Calculated properties

Calculations on an isolated pair of neutral Zr and Pd atoms (lowest electronic state found, classical scattering by the repulsive part of the potential, by centre-of-mass energy) with scalar-relativistic CCSD(T) (remark: not checked against measurements) yield a σm at 100 eV of 4.58 Å², a σm at 300 eV of 3.03 Å², a σm at 1000 eV of 1.77 Å² and a σm at 3000 eV of 0.943 Å².
With scalar-relativistic PBE0, we obtain for a two-atom system of uncharged Rh and Au in free space (lowest electronic state found, classical scattering by the repulsive part of the potential, by centre-of-mass energy) (remark: not checked against measurements) a σm at 100 eV of 5.31 Å², a σm at 300 eV of 3.49 Å², a σm at 1000 eV of 2.05 Å² and a σm at 3000 eV of 1.17 Å².
With scalar-relativistic ωB97M-V, we obtain for a two-atom system of uncharged Co and Ag in free space (lowest electronic state found, classical scattering by the repulsive part of the potential, by centre-of-mass energy) (remark: not checked against measurements) a σm at 100 eV of 4.14 Å², a σm at 300 eV of 2.56 Å², a σm at 1000 eV of 1.40 Å² and a σm at 3000 eV of 0.766 Å².
Calculations on a two-atom system of uncharged F and Br in free space (lowest electronic state found, classical scattering by the repulsive part of the potential, by centre-of-mass energy) with scalar-relativistic ωB97M-V (remark: not checked against measurements) yield a σm at 100 eV of 2.61 Å², a σm at 300 eV of 1.61 Å², a σm at 1000 eV of 0.775 Å² and a σm at 3000 eV of 0.348 Å².
Calculations on an isolated pair of neutral Ne and Au atoms (lowest electronic state found, classical scattering by the repulsive part of the potential, by centre-of-mass energy) with scalar-relativistic ωB97M-V (remark: not checked against measurements) yield a σm at 100 eV of 3.55 Å², a σm at 300 eV of 2.15 Å², a σm at 1000 eV of 1.11 Å² and a σm at 3000 eV of 0.549 Å².
Calculations on a two-atom system of uncharged B and Na in free space (lowest electronic state found, classical scattering by the repulsive part of the potential, by centre-of-mass energy) with scalar-relativistic PBE0 (remark: not checked against measurements) yield a σm at 100 eV of 1.43 Å², a σm at 300 eV of 0.720 Å², a σm at 1000 eV of 0.272 Å² and a σm at 3000 eV of 0.0877 Å².
With scalar-relativistic Hartree-Fock, we obtain for a two-atom system of uncharged Ag and Ta in free space (lowest electronic state found, classical scattering by the repulsive part of the potential, by centre-of-mass energy) (remark: not checked against measurements) a σm at 100 eV of 5.12 Å², a σm at 300 eV of 3.34 Å², a σm at 1000 eV of 1.98 Å² and a σm at 3000 eV of 1.12 Å².
With scalar-relativistic LDA, we obtain for a two-atom system of uncharged Ar and Y in free space (lowest electronic state found, classical scattering by the repulsive part of the potential, by centre-of-mass energy) (remark: not checked against measurements) a σm at 100 eV of 4.31 Å², a σm at 300 eV of 2.51 Å², a σm at 1000 eV of 1.22 Å² and a σm at 3000 eV of 0.583 Å².
With scalar-relativistic PBE0, we obtain for an isolated pair of neutral Al and Te atoms (lowest electronic state found, classical scattering by the repulsive part of the potential, by centre-of-mass energy) (remark: not checked against measurements) a σm at 100 eV of 4.00 Å², a σm at 300 eV of 2.37 Å², a σm at 1000 eV of 1.21 Å² and a σm at 3000 eV of 0.571 Å².
Calculations on a two-atom system of uncharged C and Ir in free space (lowest electronic state found, classical scattering by the repulsive part of the potential, by centre-of-mass energy) with scalar-relativistic ωB97M-V (remark: not checked against measurements) yield a σm at 100 eV of 2.53 Å², a σm at 300 eV of 1.60 Å², a σm at 1000 eV of 0.812 Å² and a σm at 3000 eV of 0.381 Å².
With scalar-relativistic PBE0, we obtain for an isolated pair of neutral Zn and Ag atoms (lowest electronic state found, classical scattering by the repulsive part of the potential, by centre-of-mass energy) (remark: not checked against measurements) a σm at 100 eV of 4.37 Å², a σm at 300 eV of 2.76 Å², a σm at 1000 eV of 1.48 Å² and a σm at 3000 eV of 0.800 Å².
Calculations on a two-atom system of uncharged Rb and Ba in free space (lowest electronic state found, classical scattering by the repulsive part of the potential, by centre-of-mass energy) with scalar-relativistic MP2 (remark: not checked against measurements; less sure, as one determinant describes the pair poorly) yield a σm at 3000 eV of 1.00 Å².
Calculations on a two-atom system of uncharged Ru and Cd in free space (lowest electronic state found, classical scattering by the repulsive part of the potential, by centre-of-mass energy) with scalar-relativistic ωB97M-V (remark: not checked against measurements) yield a σm at 100 eV of 5.11 Å², a σm at 300 eV of 3.24 Å², a σm at 1000 eV of 1.84 Å² and a σm at 3000 eV of 1.02 Å².
Calculations on an isolated pair of neutral N and Co atoms (lowest electronic state found, classical scattering by the repulsive part of the potential, by centre-of-mass energy) with scalar-relativistic PBE0 (remark: not checked against measurements) yield a σm at 100 eV of 1.83 Å², a σm at 300 eV of 1.10 Å², a σm at 1000 eV of 0.549 Å² and a σm at 3000 eV of 0.231 Å².
With scalar-relativistic MP2, we obtain for a two-atom system of uncharged Ge and Se in free space (lowest electronic state found, classical scattering by the repulsive part of the potential, by centre-of-mass energy) (remark: not checked against measurements) a σm at 100 eV of 3.88 Å² and a σm at 300 eV of 2.43 Å².
Calculations on a two-atom system of uncharged B and Kr in free space (lowest electronic state found, classical scattering by the repulsive part of the potential, by centre-of-mass energy) with scalar-relativistic Hartree-Fock (remark: not checked against measurements) yield a σm at 100 eV of 2.57 Å², a σm at 300 eV of 1.33 Å², a σm at 1000 eV of 0.571 Å² and a σm at 3000 eV of 0.229 Å².